| Formula | Space group | Method | Remark | Result |
|---|---|---|---|---|
| ZnSc3N2 | P63/mmc | r2SCAN+rVV10 | - | work of adhesion to Cu(001) by r2SCAN+rVV10 3.75 J/m²; wetting ratio with Cu(001) by r2SCAN+rVV10 0.917 |
| P6/mmm NbAu2(11-20) on P-3m1 SrMg2As2(10-11) | - | r2SCAN+rVV10 | - | shortest distance across 2.58 Å; interface dipole 2.34 eV |
| P63/mmc Re(0001) on P-1 Mg2V2O7(001) | - | r2SCAN+rVV10 | - | shortest distance across 2.06 Å; interface dipole 0.560 eV |
| cubic GeTe(100)/CaO(100) stack | - | r2SCAN+rVV10 with HSE06 band edges | - | valence offset (film less substrate) 2.42 eV; conduction offset (film less substrate) -2.61 eV |
| Sn(101)/Mo2C(010) interface | - | r2SCAN+rVV10 | - | work of separation 2.82 J/m²; shortest distance across 2.27 Å; contact potential -0.350 eV |
| Fm-3m NbN(100) on P42/nmc HfO2(001) | - | r2SCAN+rVV10 | this method failed a lab check: work of separation | work of separation 2.05 J/m² |
| Si1−xGex (x = 0.8125)/Si1−xGex (x = 0.5) heterostructure (substrate: Ge(001)) | - | HSE06 with spin–orbit coupling | - | electron barrier from the first layer into the second -0.329 eV; hole barrier from the first layer into the second 0.173 eV; theoretical first layer's gap 0.824 eV; theoretical second layer's gap 0.668 eV |
| PbSe(100)/ZnSe(110) stack | - | r2SCAN+rVV10 with HSE06 band edges | - | valence offset (film less substrate) 1.06 eV; conduction offset (film less substrate) -0.968 eV |
| Li3PO4(101)/InP(100) stack | - | r2SCAN+rVV10 with HSE06 band edges | - | valence offset (film less substrate) -3.61 eV; conduction offset (film less substrate) 2.98 eV |
| InP(110)/BaS(100) stack | - | r2SCAN+rVV10 with HSE06 band edges | - | valence offset (film less substrate) 0.893 eV; conduction offset (film less substrate) -0.791 eV |
| PdCoO2(0001)/Ba3Nb2O8(0001) interface | - | r2SCAN+rVV10 | this method failed a lab check: work of separation | work of separation 1.15 J/m² |
| Fm-3m ThSe(100) on P21/c Pb2O3(10-1) | - | r2SCAN+rVV10 with HSE06 band edges | this method failed a lab check: a barrier's change between two metals on one substrate | electron barrier 0.103 eV; hole barrier 1.88 eV |